Calculated properties

tetragonal Fe₂AgSbTe₄ [I4̄2m, no. 121]
functional: PBEsol
remark: not the ground state
transverse speed of sound in a polycrystal: 1.264 km/s
elastic Debye temperature: 138.4 K

tetragonal Mn₅Si₂Al [I4/mmm, no. 139]
functional: PBEsol
transverse speed of sound in a polycrystal: 3.910 km/s
elastic Debye temperature: 582.4 K